Computed values

H adsorbed on Rh(111), H at its most stable site, 1.8 atoms/nm²; rev-vdW-DF2; maximum host-atom displacement 0.04 Å; host deformation energy 0.02 eV
gaseous CFClI, name: chlorofluoroiodomethyl radical; r2SCAN-D4//ωB97X-D3(BJ); AIE 7.92 eV
non-crystalline In-Ga oxide of metal composition In:Ga = 3:1, In atom (bonded to 6 O; 3.69 Å from the defect) at interstitial H (charge +1; as a hydroxyl; nearest metals In at 2.7 Å, In at 2.8 Å, In at 2.8 Å, Ga at 3.0 Å and In at 3.2 Å); LAK on r2SCAN geometries (remark: such values missed their lab check, which had only other elements; a learned potential made the glass; includes a lasting rearrangement of the glass); indium-115 quadrupolar coupling C_Q 145 MHz
gas-phase dissociative electron attachment e⁻ + GaCl(NEt2) → GaCl + NEt2⁻; B2GP-PLYP-D3(BJ)//ωB97X-D3(BJ) (remark: not checked against measurements); thermochemical threshold Eth(0 K) 0.25 eV
free pair of neutral boron and iodine atoms, most stable electronic state found, E = 0 for the dissociated atoms; scalar-relativistic MP2 (remark: not checked against measurements); E_int at R = 1.1 Å 38.21 eV; E_int at R = 1.2 Å 23.80 eV; E_int at R = 1.3 Å 13.92 eV; E_int at R = 1.4 Å 7.263 eV; E_int at R = 1.5 Å 2.864 eV; E_int at R = 1.6 Å 0.018 eV
the reactant complex of the gas-phase ligand exchange Pt(CH2CHCH2)2 + AlCl3 → Pt(CH2CHCH2)Cl + Al(CH2CHCH2)Cl2, singlet; ωB97X-D3(BJ); d(Al–C) for the bond formed by the reaction 3.21 Å; Mayer bond index of the Al-C bond that the reaction creates 0.04
scission of SiH3CH2CHCH2* into SiH2CH2CHCH2* and H* on the (100) face of the δ phase of Ni2Si terminated by Ni (axes b < a < c); r2SCAN+rVV10//rev-vdW-DF2 (remark: not checked against measurements); energy of reaction with all species adsorbed separately -0.28 eV
Ga2Se3 monolayer in the α-In2Se3 structural family, at -2% biaxial strain, uniform polarization reversal at fixed lattice, starting with the fourfold metal below and sixfold above, s is the path length over all atoms; r2SCAN+rVV10 (remark: not checked against measurements); height of the middle anion above the metals' mean at s = 2.18 Å 0.00 Å
N on O's site in a stack of amorphous SiO2 between Pt(111) electrodes, 1.3 angstrom from the electrode's outer atomic plane at interface no. 1, bonding partners 2 Pt and 1 Si, 9.9×10¹³ per square centimetre; HSE06 (remark: one site in one model; run without spin); number of electrons donated to the metal gate by the defect, Bader partitioning 0.02; Bader charge of the N atom -1.25 e
Rh2P (Fm-3m), (111) top surface, current along [10-1], single crystal with fully diffuse surfaces; r2SCAN + a Boltzmann size-effect model (remark: not checked against measurements; its bulk resistivity comes from a calculation that missed its lab check); resistivity of a 5 nm wide square wire at 295 K 24.0 μΩ-cm; resistivity of a 10 nm wide square wire at 295 K 13.8 μΩ-cm; resistivity of a 20 nm wide square wire at 295 K 8.67 μΩ-cm
wurtzite beryllium oxide, substitutional germanium on the beryllium site; r2SCAN with HSE06 band edges (remark: an unsure finite-size correction; a charge may not be stable; such peaks were too low in GaN); peak emission energy Eem for hole capture at charge +1 (if radiative) 3.18 eV
zinc-blende aluminum phosphide (F-43m), substitutional tin on the phosphorus site; r2SCAN with HSE06 band edges (remark: this method missed its lab check); minimum stable charge state -1 e
monoclinic HfO2 (P21/c), interstitial Cu, net spin 1 μB at charge +2 and 0 μB at charge +1; DD-r2SCAN (remark: one vibration describes it poorly; other motions may carry the capture; such barriers missed their lab check, and real ones can be far lower); Marcus-theory energy barrier to electron capture, initial charge +2 0.46 eV
the reaction Al(C2H5)Cl* → Al(C2H5)* + Cl* on Al-terminated Al3Ti(110); RPBE//rev-vdW-DF2; activation energy from the adsorbed reactant 0.18 eV
clean Ru(0001), Hf(NO3)4 adsorbed on a full inhibitor layer of acetic acid (bound by AcOH → C2H3O2* + ½ H2; 7.6 per nm²), less one molecule per cell,, slab cell with a surface area of 1.57 nm²; rev-vdW-DF2//r2SCAN+rVV10 (remark: not checked against measurements; the adsorbed precursor has a lower state, perhaps behind a barrier; the adsorbed precursor is ionized, so this holds only at about one per cell); adsorption energy of the intact molecule, negative when bound -0.80 eV
Y–O bond cleavage by F⁻ in the yttrium silicate cluster model Y(OH)2(H2O)-OSi(OH)3 in aqueous solution, with 3 extra explicit water molecules and 1 M etchant, route where the new group first attaches to the metal; r2SCAN-D4/SMD//B3LYP-D4 (remark: this method missed its lab check; includes the metal's uptake of water; the metal may hold too few waters; forms with a further bridge, which can be much lower, were left out); ΔG of the reactant complex vs. separated reactants (25 °C) -44.7 kJ/mol; Gibbs free energy change at 25 °C from the separated reactants to transition state 1 (Y-F bond-forming step) -19.1 kJ/mol; ΔG(INT1) at 25 °C relative to separated reactants (scissile bond intact, incoming non-water ligand coordinated to the metal) -58.7 kJ/mol; ΔG(TS2, 2 H transfers) vs. separated reactants at 25 °C -46.4 kJ/mol; G_rel of intermediate 2 after coordination of a new non-water ligand to the metal and before bond cleavage (25 °C, reference: separated reactants) -39.7 kJ/mol; relative Gibbs energy of the post-reaction complex (25 °C, separated reactants as zero) -28.4 kJ/mol
gaseous AcOMe⁻, doublet, in loosely held pieces, anion of: methyl acetate; ωB97X-D3(BJ) (remark: the ion is at best metastable); C-H distance (min.) 1.083 Å; C-O distance (min.) 1.252 Å; shortest C-C distance 1.551 Å
amorphous In2O3 (a-In2O3), O atom (bonded to 4 In; 2.89 Å from the defect) at an O vacancy holding one H (charge +1; as H on metal; the missing O was bonded to 3 In; nearest metals In at 1.6 Å, In at 2.2 Å, In at 2.4 Å, In at 3.1 Å and In at 3.8 Å); r²SCAN (remark: not checked against measurements; a learned potential made the glass; includes a lasting rearrangement of the glass; without the cell's charged background, about 0.2 eV higher per unit of positive charge; with the core hole its sign may differ); initial-state oxygen 1s core-electron binding energy minus its mean value in the film without defects -0.12 eV; initial-state O 1s core-level binding energy shift relative to the same atom in the defect-free structure -0.51 eV
IrSi(011) slab with one Ti atom substituted at the Ir site 0.6 Å below its Si-terminated surface, lattice parameters b < a < c; rev-vdW-DF2; height of Ti relative to the top atomic plane of the clean surface -0.15 Å; off-site relaxation distance of titanium 0.48 Å; shortest Ti–Si distance 2.52 Å; shortest Ti–Ir distance 2.59 Å; Bader effective charge of Ti 1.26 e; maximum host-atom displacement 0.25 Å
tetragonal (P42/nmc) ZrO2 with Si on 12.5% of the cation sites, stress-free, one quasi-random Zr28Si4O64 cell; r2SCAN+rVV10 (remark: the tetragonal cell is distorted, and is tetragonal only on average); average AIM (Bader) charge of Si 3.31 e; average AIM (Bader) charge of Zr 2.69 e; average AIM (Bader) charge of O -1.39 e
Al_Zn with added H near the a-HfO2/a-InGaZn4O7 interface, depth in a-InGaZn4O7 = 2.3 Å, relative to interface 1; HSE06 (remark: one site in one model; not checked against measurements); ΔE_pass relative to H2 molecules, EF at mid-gap of a-InGaZn4O7 (negative = exothermic) -1.51 eV
rutile SnO2 (P42/mnm), W on Sn's site next to a vacancy of Sn, in the lowest form on its migration path; HSE06 (remark: not checked against measurements); Ω_rel for q = -2 with EF at the valence-band maximum 4.0 Å³; relaxation volume at charge -2, Fermi level at the bottom of the conduction band -13.6 Å³
tetragonal vanadium trialuminide (VAl3) (I4/mmm), (211) facet, outer planes as cut: V/Al/Al/Al at depths of 0.0/0.4/0.8/1.2 Å, axes: 3.8 × 3.8 × 8.3 Å; RPBE//rev-vdW-DF2 (remark: not checked against measurements); WF 3.81 eV
fluorinated α-Al2O3(1-102), with 8.2 terminal F and 8.2 bridging F per nm², surface O atom (bonded to 4 Al; 2.4 Å below the surface's top heavy atom; one of 10 alike); r2SCAN+rVV10 (remark: the surface is metastable, as it has a lower form); min. O-Al bond distance 1.86 Å; O-Al bond length (max) 2.00 Å